First-principles data

According to ωB97M-V/SMD//B3LYP-D4 with no outer waters, [Cu(NO2)(H2O)5]⁺ in aqueous solution (octahedral, doublet, ligand bound by 1 N; ligand, in any protonation state: nitrite) has a Wiberg bond order from Cu to the ligand's N of 0.30, a lowest Wiberg bond order from Cu to water of 0.07 and a highest Wiberg bond order from Cu to water of 0.15.